formula	case	theory	remark	result
aqueous-phase Si–Cl bond scission in SiCl$_2$(OH)-Cl by water (aided by HF)	associative pathway, 3 additional explicit waters, etchant concentration 1 mol/L	ωB97M-V/C-PCM//B3LYP-D4	this method missed its lab check; another of the molecules may react from a side branch more easily	Gibbs free energy barrier at 25 °C (largest rise from the reactants or any preceding minimum) 54.6 kJ mol⁻¹
H$_3$PO$_4$-promoted Si–N hydrolysis of the silicon nitride model cluster Si(NHSiH$_3$)$_2$(NH$_2$)-NH$_2$ in water	associative pathway, 3 additional explicit waters, etchant concentration 1 mol/L	r2SCAN-D4/SMD//B3LYP-D4	this method missed its lab check; another of the molecules may react from a side branch more easily; ωB97M-V's Si-N barriers are far below those from measured etch rates	Gibbs free energy barrier at 25 °C (largest rise from the reactants or any preceding minimum) 48.0 kJ mol⁻¹; common logarithm of the transition-state theory (TST) rate per bond per second in 1 molar etchant at 25 °C 4.4
Si–O bond cleavage in Si(OSiH$_3$)(OH)F-OSiH$_3$ (SiO$_2$ cluster model) by HF with H$_3$PO$_4$ in aqueous solution	1 M pre-complexed etchant, +3 explicit H2O, associative route	ωB97M-V/SMD//B3LYP-D4	this method missed its lab check	Gibbs free energy barrier at 25 °C (largest rise from the reactants or any preceding minimum) 37.8 kJ mol⁻¹; log10 of the Eyring rate constant per bond (s⁻¹) at 25 °C and 1 M preassociated etchant 6.2
aqueous-phase reaction of OH⁻ with SiH(SiH$_3$)$_2$-SiH$_3$ (Si cluster model) that breaks the Si-Si bond	no extra explicit waters, [etchant] = 1 mol/L, by an associative mechanism	DLPNO-CCSD(T)/CBS//B3LYP-D4 plus ωB97M-V/SMD solvation	this method missed its lab check; with so few waters the barrier may be far off	Gibbs free energy barrier at 25 °C (largest rise from the reactants or any preceding minimum) 35.1 kJ mol⁻¹; common logarithm of the transition-state theory (TST) rate per bond per second in 1 molar etchant at 25 °C 6.7